DFT results

CuFeBr2I2 [P1] (+2% biaxial strain in the (001) plane) was studied in mTASK, where its maximum local spin moment equals 3.947 μB.
Within PET-OMat-S (machine-learned potential), Mn4Ir2Co [R-3m] is found to have a Voigt–Reuss–Hill shear modulus of 45.79 GPa, a Young's modulus (Voigt–Reuss–Hill average) of 123.5 GPa, a C11 of 223.8 GPa, a C12 of 116.8 GPa, a C13 of 89.94 GPa and a C33 of 196.0 GPa.
Within MACE-MPA-0 (machine-learned potential), Tl2TaCl2Br4 [C2/m] (remark: without LO-TO splitting) is found to have an ω_max(Γ) of 282 cm^-1.
BaYPdNiO5 [P4mm] (on the lattice of BaYCuNiO5) was studied in GGA-PBEsol, where its reflectivity R(λ = 589 nm) equals 37.11 %, its index of refraction at 589 nm equals 1.867, its k at 589 nm equals 1.912, its index of refraction at 193 nm equals 2.115 and its k at 193 nm equals 0.945.